Task: estimate the G0W0@r2SCAN + r2SCAN relaxation energies result for the Pt interstitial (Pt_i) in wurtzite BeO (P6_3mc, #186) (remark: a lower state may be missing; spin-orbit coupling matters here, and is left out; less sure for a partly filled d or f shell; an unsure finite-size correction; the host's gap may be too narrow; not converged with the cell's size; not checked against measurements).
Answer: transition level above valence band (+4/+3) 2.48 eV, transition level above valence band (+3/+2) 2.85 eV, transition level above valence band (+2/+1) 3.37 eV and transition level above valence band (-2/-4) 9.74 eV